Calculated properties

compound, symmetry, system, method, remark, result
amorphous In-Zn oxide (In:Zn = 1:1), -, "In atom (bonded to 6 O; 3.95 Å from the defect) at interstitial H (charge -1; as a hydroxyl; nearest metals In at 2.6 Å, Zn at 2.6 Å, In at 2.6 Å, In at 2.9 Å and Zn at 2.9 Å)", DFT-r2SCAN, "such values missed their lab check, which had only other elements; a learned potential made the glass; metals trap two of the electrons, and in HSE06 such forms are almost never as stable as charge +1; includes a lasting rearrangement of the glass", ¹¹⁵In quadrupolar coupling constant C_Q 308 MHz; η (EFG) 0.58
an extra Sb atom in amorphous Ru46W28N26, -, "relaxed from the largest voids, mean over sites", RPBE on r2SCAN geometries, "the same calculation in r2SCAN missed its lab check; a learned potential made the glass; an estimate, as the glass settled further at some sites; single hops understate the barrier to diffusion", "insertion energy at the transition state of the easiest hop, with respect to bulk Sb 2.46 eV"
CH3CNCH2 adsorbed on Ni/Si-terminated NiSi(010) (axes b < a < c), -, -, optB88-vdW//rev-vdW-DF2, the same calculation in rev-vdW-DF2 missed its lab check, "formation energy referenced to gas-phase CH4, NH3 and H2 2.29 eV"
"acetylacetone (enol) adsorbed on hydroxylated α-Al2O3(1-102), with 4.1 terminal OH and 4.1 bridging OH per nm²", -, "coverage 0.82 per nm², intact", r2SCAN+rVV10, "at best metastable, as a reacted form is lower in r2SCAN+rVV10", "Q_Bader(adsorbate), net -0.06 e; vacuum-level change caused by the adsorbate -0.78 eV"
cubic BN, -, "Be substitutional on B paired with a Mg substitutional on B (BeB–MgB), charge -1, spin 1/2, about Cs symmetry, nucleus: N with 4 B at 1.54 to 1.57 Å, 2.31 Å from the atom with the most spin, mean of 2 alike", DFT-HSE06, -, ¹⁴N Fermi contact hyperfine constant 6.81 MHz; axial part b of the ¹⁴N hyperfine interaction (A∥ = a_iso + 2b) 3.71 MHz; CQ(¹⁴N) 0.40 MHz; quadrupole asymmetry parameter 0.50; integrated spin magnetization in the atom's Voronoi volume 0.057 electrons; Ns↑ − Ns↓ in the atom's PAW sphere 0.003 electrons
CH3CH2OH* → CH2CH2OH* + H* on Ru(0001) already carrying 9.8 × 10¹⁴ O adatoms/cm², -, slab cell with a surface area of 1.02 nm², rev-vdW-DF2, -, "transition-state C–H bond length for the bond being broken 1.62 Å; abs(ν_imag) at the TS, rigid slab 904 cm^-1; net Bader charge of the adsorbate at the transition state 0.02 e; zero-point energy contribution to the forward activation barrier -0.14 eV"
amorphous In-Ga-Zn oxide (In:Ga:Zn = 1:3:2), -, "O atom (bonded to 1 In, 1 Ga and 1 Zn; 3.31 Å from the defect) at an O vacancy (charge 0; the missing O was bonded to 1 In, 1 Ga and 2 Zn; nearest metals In at 1.5 Å, Zn at 1.8 Å, Ga at 2.0 Å, Zn at 2.5 Å and Ga at 3.6 Å)", DFT-r2SCAN, such values missed their lab check; a learned potential made the glass, ¹⁷O C_Q 5.24 MHz; η (EFG) 0.17
pristine Si0.5Ge0.5(100) with buckled dimers in a p(2×2) arrangement, -, "surface Ge atom (bonded to Si and 2 Ge, and to O of the adsorbate; 0.6 Å below the adsorbate-free surface's top heavy atom) beside intact adsorbed O3, surface coverage 0.82 nm⁻²", PBEsol ΔSCF on r2SCAN+rVV10 geometries, "one random arrangement of the alloy; a 3p hole stands in for the 3d one; at best metastable, as a reacted form is lower", "Ge 3d5/2 core-level binding energy (CLBE, from the surface's pre-adsorption vacuum level, aligned to one measured peak) 34.35 eV; ΔEB(Ge 3d5/2) relative to the substrate line 0.42 eV"
4H-SiC, -, "Si on the C site paired with a Ti substitutional on Si (SiC–TiSi), 4H polytype, charge +1, spin 1/2, on the quasi-cubic site of C and the quasi-cubic site of Si, about C3v symmetry, nucleus: Ti with 4 C at 1.97 to 2.16 Å and 4 Si at 2.49 to 2.57 Å, part of the defect, 2.49 Å from the atom with the most spin", DD-PBE0 on HSE06 geometries, not checked against measurements, CQ(⁴⁷Ti) 25.8 MHz
"post-reactive complex for GeH2(CH3)2 + Al(CH3)3 → GeH(CH3)3 + AlH(CH3)2 (ligand exchange, gas phase)", -, spin multiplicity 1, ωB97X-D3(BJ), -, germanium–hydrogen distance for the bond that the reaction cleaves 3.09 Å; bond order (Mayer) of the Ge–H bond broken on going from reactants to products 0.02; aluminum–carbon distance for the bond that the reaction cleaves 3.70 Å; bond order (Mayer) of the Al–C bond broken on going from reactants to products 0.00; Ge–C distance (bond formed in the reaction) 1.94 Å; Ge-C Mayer bond order (bond formed by the reaction) 1.08
splitting of surface-bound SiH4 into surface-bound SiH3 and H on the Co/Si-terminated (100) face of CoSi already carrying 3.4 CO adsorbates per square nanometer, -, slab cell with a surface area of 1.17 nm², r2SCAN+rVV10//rev-vdW-DF2, not checked against measurements; it may split as it lands; the slab's lower magnetic state isn't used, ΔEr (each adsorbed species calculated separately) -0.31 eV
cubic RuAl, Pm-3m, "free-standing (110) slab, 4.01 nm thick,, 19 atomic layers thick, [001] transport direction, T = 300 K", RPBE on rescaled r2SCAN geometries, not checked against measurements; a slightly lower magnetic state may exist, "Sharvin conductance per unit width 62.5 G₀/nm; Sharvin conductance per unit area 1.19 ×10¹⁵ S/m²; specific ballistic conductance (G/A) divided by its bulk value 0.962; relative conductivity σ/σ_bulk (constant-τ approximation, same τ for both) 0.813"
pristine copper (111) substrate, -, "surface Cu atom (bonded to 9 Cu, and to O of the adsorbate; 0.1 Å above the adsorbate-free surface's top heavy atom) beside intact adsorbed tBuOH, surface coverage 1.14 nm⁻²", RPBE ΔSCF on r2SCAN+rVV10 geometries, "its lab check passed, but had no case like this", Cu 2p3/2 core-level binding energy relative to EF (calibrated against one experimental peak) 932.43 eV; ΔEB(Cu 2p3/2) relative to the substrate line -0.38 eV
GaN, P63mc, "Fe on Ga's site at the perfect basal screw dislocation, Burgers vector 1/3⟨11-20⟩, line along ⟨11-20⟩, core structure: shuffle set, in the middle of a six-membered ring, one defect per 12.7 Å of line", DFT-r2SCAN, this method missed its lab check in Si, "defect–dislocation binding energy at EF = EV + 0.16 eV, positive for attraction 0.62 eV; defect–dislocation binding energy at EF = EV + 2.15 eV, positive for attraction 0.73 eV"
ordered Hf0.5Zr0.5O2, Pc, "Al substitutional on Hf paired with a Ta substitutional on Hf (AlHf–TaHf), polar orthorhombic phase, Hf and Zr in alternate (001) planes, charge -1, spin 1/2, about C1 symmetry, nucleus: Ta with 7 O at 1.97 to 2.34 Å, part of the defect and with the most spin", DD-PBE0 on HSE06 geometries, -, integrated spin magnetization in the atom's Voronoi volume 0.679 electrons
hexagonal NbN, P-6m2, Cd at an interstitial site (Cd_i), RPBE on r2SCAN geometries, "not checked against measurements; a structure wasn't relaxed in its final electronic state; a lower, disordered structure isn't counted; it pushes an atom of Nb off its site", "dissolution energy of Cd, referenced to bulk Cd 13.32 eV"
Mo(NH2)I4* decomposition to Mo(NH2)I3* + I* over Mo/N-terminated β-Mo2N(001), -, -, RPBE//rev-vdW-DF2, "close to its periodic image, so may depend on the cell's size; no saddle, as the path falls straight to the products; the top lies below the separated reactants or products", "barrier along the proposed path, relative to the adsorbed reactant -0.11 eV"
amorphous Ga-Zn-O with Ga:Zn = 2:1, -, "O atom (bonded to 2 Ga and 1 Zn; 2.68 Å from the defect) at an O vacancy with two H 3.4 and 5.8 Å away (charge +2; as one H on metal and a hydroxyl; the missing O was bonded to 2 Ga and 1 Zn; the metals nearest to the vacant site are Ga at 1.7 Å, Ga at 2.0 Å, Zn at 2.2 Å, Ga at 3.3 Å and Zn at 3.4 Å)", LAK on r2SCAN geometries, such values missed their lab check; a learned potential made the glass; includes a lasting rearrangement of the glass, ¹⁷O C_Q -4.69 MHz
amorphous oxide with a metal composition of In:Ga:Zn = 1:1:2, -, "In atom (bonded to 5 O; to 6 O without the defect; 2.31 Å from the defect) at an O vacancy (charge +2; the missing O was bonded to 2 In and 2 Zn; nearest metals Zn at 2.3 Å, In at 2.3 Å, In at 2.4 Å, Zn at 2.9 Å and Zn at 3.2 Å)", HSE06 on r2SCAN geometries, "such values missed their lab check, which had only other elements; a learned potential made the glass; includes a lasting rearrangement of the glass", ¹¹⁵In quadrupolar coupling constant C_Q -318 MHz
"α-quartz SiO2(0001) with 9.7 F per nm², after adsorbing 0.7 HF per nm²", -, 1.44 nm² cell, RPBE//r2SCAN+rVV10, "a rebuilt layer, which a real surface needn't reach", "ΔV_vac relative to the unmodified surface, referenced to the bulk-like potential in the slab interior -0.04 eV"
monoclinic ZrO2, -, "F substitutional on O paired with a Hf substitutional on Zr (FO–HfZr), charge 0, spin 1/2, on the O site with 3 Zr at a mean 2.09 Å, about C1 symmetry, nucleus: O with 4 Zr at 2.16 to 2.26 Å, 4.0 Å from the atom with the most spin", DD-PBE0 on HSE06 geometries, -, ¹⁷O A_iso -0.57 MHz; ¹⁷O anisotropic HFCC A_aniso (A∥ = A_iso + 2A_aniso) -2.51 MHz; ¹⁷O quadrupole coupling constant -0.60 MHz; integrated spin magnetization in the atom's Voronoi volume 0.027 electrons
a bilayer of GaSe-type GaInS2 (S-In-Ga-S from the bottom) on SnSe2 in AbC AbbA stacking, -, "sites lettered from the bottom, anions in capitals, strained to a common lattice", rev-vdW-DF2, not checked against measurements, electrostatic potential of the top vacuum region relative to the bottom one 259.3 mV; interlayer shear mode (SM) frequency for rigid layers 16.0 cm^-1; rigid-layer breathing mode frequency 27.1 cm^-1
O-site N in amorphous Ga-Zn mixed oxide ([Ga]:[Zn] = 1:1), -, "Fermi energy set to the CBM, with respect to ½N2 and ½O2", DFT-HSE06, "a learned potential made the glass; not checked against measurements, and a related check on crystals missed", σ of the defect formation energy E^f over all sampled sites for q = +1 0.41 eV; σ of the defect formation energy E^f over all sampled sites for q = -1 0.29 eV
"hydroxylated wurtzite ZnO(0001), with 5.6 bridging OH per nm²", -, "F atom (bonded to B, and to Zn of the surface; one of 2 alike) of intact adsorbed BF3, coverage 0.92 per nm²", HSE06 ΔSCF on r2SCAN+rVV10 geometries, "its lab check passed, but had no case like this; the slab has an unscreened polarization field; the slab's own field lowers the top's lines by roughly 0.2 eV against the substrate's; a bond of the surface opens", "F 1s core-level binding energy (CLBE, from the surface's pre-adsorption vacuum level, aligned to one measured peak) 689.28 eV"